Simulation summary

compound	case	method	remark	result
ZrCp(NMe2)3 adsorbed on a free monolayer of h-BN	coverage 0.74 per nm², intact	r2SCAN+rVV10	-	Bader charge on the adsorbate (net, positive for electron loss) 0.00 e; adsorption-induced change in vacuum level, ΔE_vac -0.04 eV
AlN(10-10) with one NH2 on each top Al and one H on each top N, with adsorbed H2S	coverage 1.08 per nm², intact	r2SCAN+rVV10	at best metastable, as a reacted form is lower in r2SCAN+rVV10	Bader charge on the adsorbate (net, positive for electron loss) -0.04 e; adsorption-induced change in vacuum level, ΔE_vac 0.50 eV
HBr adsorbed on bare Rh(111)	coverage 1.01 per nm², intact	r2SCAN+rVV10	at best metastable, as a reacted form is lower in r2SCAN+rVV10	Bader charge on the adsorbate (net, positive for electron loss) 0.11 e; change in surface work function due to the adsorbate -0.57 eV
1,5-cyclooctadiene adsorbed on α-cristobalite SiO2(101) with 4.9 single silanols per nm²	coverage 0.61 per nm², intact	r2SCAN+rVV10	-	Bader charge on the adsorbate (net, positive for electron loss) 0.08 e; adsorption-induced change in vacuum level, ΔE_vac -0.44 eV
HfCp2Me2 adsorbed on bare Co(0001)	coverage 1.19 per nm², intact	r2SCAN+rVV10	-	Bader charge on the adsorbate (net, positive for electron loss) 0.05 e; change in surface work function due to the adsorbate -2.28 eV; absolute Hirshfeld spin moment of the adsorbate 0.08 μB
tricarbonyl(2,3-dimethylbutadiene)ruthenium adsorbed on bare RuAl(110)	coverage 1.00 per nm², intact	r2SCAN+rVV10	at best metastable, as a reacted form is lower in r2SCAN+rVV10	Bader charge on the adsorbate (net, positive for electron loss) -2.24 e; change in surface work function due to the adsorbate -0.59 eV
Pt(CH3)(CO) adsorbed on Si-terminated PtSi(011) (axes b < a < c)	-	rev-vdW-DF2	a pose with a barely broken bond is lower; some starts fell apart, so it may be short-lived	Bader charge on the adsorbate (net) -0.45 e; change in work function due to adsorption of one adsorbate per 1.58 nm² -0.10 eV; upper end of the adsorbate's harmonic vibrational spectrum 3063 cm-1
1,2,4-triazole adsorbed on Si0.5Ge0.5(100)-(2×1), with one H on each dimer atom	coverage 0.82 per nm², intact	r2SCAN+rVV10	one random arrangement of the alloy	Bader charge on the adsorbate (net, positive for electron loss) 0.00 e; adsorption-induced change in vacuum level, ΔE_vac -0.55 eV
Hf(MeCp)2Me(OMe) adsorbed on Ru(0001), with a full layer of H in fcc hollows	coverage 0.63 per nm², intact	r2SCAN+rVV10	-	Bader charge on the adsorbate (net, positive for electron loss) 0.01 e; change in surface work function due to the adsorbate -0.47 eV
cyclo[C(CH2CH3)(SiH)CHCHCHCH]* on Si-terminated IrSi(011) (lattice axes b < a < c)	-	rev-vdW-DF2	-	Bader charge on the adsorbate (net) -0.47 e; change in work function due to adsorption of one adsorbate per 1.57 nm² -0.55 eV; upper end of the adsorbate's harmonic vibrational spectrum 3106 cm-1
adsorbed CH3NC(CH3)NCH on Cu(111)	-	rev-vdW-DF2	-	Bader charge on the adsorbate (net) -0.56 e; change in work function due to adsorption of one adsorbate per 0.9 nm² -1.52 eV; upper end of the adsorbate's harmonic vibrational spectrum 3052 cm-1
SiClOC(CH3)(CHC(CH3)(O)) adsorbed on Ni/Si-terminated NiSi(010) (axes b < a < c)	-	rev-vdW-DF2	-	Bader charge on the adsorbate (net) -1.81 e; change in work function due to adsorption of one adsorbate per 1.16 nm² -0.43 eV; upper end of the adsorbate's harmonic vibrational spectrum 3035 cm-1